MgPb3Se2Te2 [Cmmm]; SCAN; median energy of the optical transitions 2.730 eV
KAlSiO4 [I-4], (001) plane strained biaxially by -1%; mBJ; median energy of the optical transitions 16.78 eV
SO3 [P21/c], (001) plane strained biaxially by +3%; SCAN; median energy of the optical transitions 11.41 eV
ScAl3N4 [Amm2], Amm2 configuration; TASK; median energy of the optical transitions 8.944 eV
CsTaAs2O8 [C2/m]; TASK; median energy of the optical transitions 10.88 eV
MgCdAgInS4 [Cm], +3.6% [001]/[010] shear strain; MS0; median energy of the optical transitions 6.207 eV
Tl2RbAsF6 [Fm-3m]; G0W0+BSE; median energy of the optical transitions 7.259 eV
PbTiO3 [R-3c]; optB88-vdW; median energy of the optical transitions 4.950 eV